We ran binary-encounter-Bethe (BEB) theory on Hartree-Fock orbitals with an ωB97M-V threshold on gaseous GaEt (name: ethylgallium) (remark: not checked against measurements) and found that its 50 eV total electron ionisation (EI) cross-section is 9.11 Å², its 70 eV total electron ionisation (EI) cross-section is 9.40 Å², its 100 eV total electron ionisation (EI) cross-section is 8.99 Å², its 200 eV total electron ionisation (EI) cross-section is 7.07 Å², its 500 eV total electron ionisation (EI) cross-section is 4.26 Å² and its 1000 eV total electron ionisation (EI) cross-section is 2.65 Å².